Calculated properties

According to r²SCAN+rVV10, the reaction La* + 3 F* + 2 HNMe2(g) → La vacancy + LaF(NMe2)2(g) + 2 HF(g) at a top La atom (originally bonded to 9 F) on LaF<sub>3</sub>(0001) (1.33 nm² cell) (remark: this method missed its lab check on which materials etch) has an overall reaction energy per atom removed of 9.34 eV.
According to HSE06-D3(BJ)//r²SCAN+rVV10, the reaction Cu* + 2 Cl* + HBr(g) → Cu vacancy + CuClBr(g) + HCl(g) at a top Cu atom (originally bonded to 4 Cl) on CuCl2(001) (1.67 nm² cell) (remark: r2SCAN+rVV10 missed its lab check on which materials etch; a lower magnetic state may exist; its electronic state is in doubt) has an overall reaction energy per atom removed of 3.49 eV.
According to r²SCAN+rVV10, the reaction Hf* + 4 F* + 2 Sn(acac)2(g) → Hf vacancy + HfF2(acac)2(g) + 2 SnF(acac)(g) at a top Hf atom (originally bonded to 5 F and 1 O) on amorphous HfO<sub>2</sub> film surface carrying 6.7 fluorine atoms per nm² (1.19 nm² cell) (remark: this method missed its lab check on which materials etch; one patch of a glass that a learned potential made; the surface is metastable, as it has a lower form) has an overall reaction energy per atom removed of 3.28 eV.
At the RPBE//r²SCAN+rVV10 level, the reaction Li* + F* + Al(CH3)3(g) → Li vacancy + Li(CH3)(g) + AlF(CH3)2(g) at a top Li atom (originally bonded to 5 F) on LiF(100) (1.18 nm² cell) (remark: r2SCAN+rVV10 missed its lab check on which materials etch) shows an overall reaction energy per atom removed of 3.76 eV.
According to r²SCAN+rVV10, the reaction Zn* + 2 F* + Al(CH3)3(g) → Zn vacancy + ZnF(CH3)(g) + AlF(CH3)2(g) at a top Zn atom (originally bonded to 5 F) on ZnF<sub>2</sub>(110) (1.65 nm² cell) (remark: this method missed its lab check on which materials etch) has an overall reaction energy per atom removed of 2.48 eV.
According to RPBE//r²SCAN+rVV10, the etch reaction ZrF4(s) + 2 CO(g) → ZrF4(CO)2(g) of ZrF<sub>4</sub> (bulk) (space group C2/c) (remark: only r2SCAN+rVV10 has a lab check's verdict) has an overall reaction energy per atom removed of 0.24 eV.
According to rev-vdW-DF2//r²SCAN+rVV10, the etch reaction Ru(s) + 2 HCl(g) + 2 PMe3(g) → RuCl2(PMe3)2(g) + H2(g) of bulk Ru crystal (space group P63/mmc) (remark: only r2SCAN+rVV10 has a lab check's verdict) has an overall reaction energy per atom removed of -1.10 eV.
At the rev-vdW-DF2//r²SCAN+rVV10 level, the reaction Al* + 3 F* + 2 Al(CH3)3(g) → Al vacancy + 3 AlF(CH3)2(g) at a top Al atom (originally bonded to 2 O and 2 F) on amorphous Al<sub>2</sub>O<sub>3</sub> film surface carrying 7.2 fluorine atoms per nm² (1.11 nm² cell) (remark: r2SCAN+rVV10 missed its lab check on which materials etch; one patch of a glass that a learned potential made; the surface is metastable, as it has a lower form) shows an overall reaction energy per atom removed of 2.18 eV.
According to ωB97M-V//r²SCAN+rVV10, the reaction Mg* + 2 F* + HCOOH(g) → Mg vacancy + MgF(HCOO)(g) + HF(g) at a top Mg atom (originally bonded to 5 F) on MgF<sub>2</sub>(110) (1.58 nm² cell) (remark: r2SCAN+rVV10 missed its lab check on which materials etch) has an overall reaction energy per atom removed of 5.52 eV.
At the rev-vdW-DF2//r²SCAN+rVV10 level, the etch reaction NiCl2(s) + HNMe2(g) → NiCl(NMe2)(g) + HCl(g) of NiCl<sub>2</sub> (bulk) (space group R-3m) (remark: only r2SCAN+rVV10 has a lab check's verdict) shows an overall reaction energy per atom removed of 2.58 eV.
According to HSE06-D3(BJ)//r²SCAN+rVV10, the reaction Al* + 3 F* + 3 CH3OH(g) → Al vacancy + Al(OCH3)3(g) + 3 HF(g) at a top Al atom (originally bonded to 4 F and 2 O) on amorphous AlOF (in a rebuilt form of the surface, 1.39 nm² cell) (remark: r2SCAN+rVV10 missed its lab check on which materials etch; one site of one small amorphous model) has an overall reaction energy per atom removed of 6.75 eV.
According to rev-vdW-DF2//r²SCAN+rVV10, the etch reaction CoCl2(s) + 2 Hhfac(g) → Co(hfac)2(g) + 2 HCl(g) of bulk CoCl2 (space group R-3m) (remark: only r2SCAN+rVV10 has a lab check's verdict; another spin state is close in energy) has an overall reaction energy per atom removed of 1.28 eV.